Formula, Case, Method, θ_max(Cl–Ta–Cp) [deg]
gaseous TaCpCl4, name: tetrachloro(cyclopentadienyl)tantalum, ωB97X-D3(BJ), 110